[r2SCAN+rVV10] single Na atom on a free-standing 1H-MoS2 sheet one layer thick, with one S vacancy on its upper face, stretched 2% biaxially, where it lands from below (remark: this method missed its lab check): height above the mid-plane of the sheet = -3.52 angstrom
[r2SCAN+rVV10] single Ru atom on a free-standing 1H-MoS2 sheet one layer thick, with one S vacancy on its upper face, stretched 6% biaxially, at the transition state for passing through: height above the mid-plane of the sheet = -0.11 angstrom, atoms-in-molecules (AIM) charge on Ru = 0.28 e, local magnetic moment on the Ru atom from Hirshfeld partitioning = 0.06 μ_B, net spin magnetization = 2 μ_B, nearest-neighbor Ru–S distance = 2.18 angstrom, nearest-neighbor Ru–Mo distance = 2.48 angstrom
[r2SCAN+rVV10] single Rh atom on free-standing ML 1H-WS2 with an in-plane S divacancy, both vacancies in the top face at adjacent sites, where it lands from above (remark: this method missed its lab check): height above the mid-plane of the sheet = 1.89 angstrom
[r2SCAN+rVV10] single W atom on freestanding monolayer 1H-WS2 with an O_S substitutional defect in the upper face, where it lands from below (remark: this method missed its lab check): height above the mid-plane of the sheet = -2.70 angstrom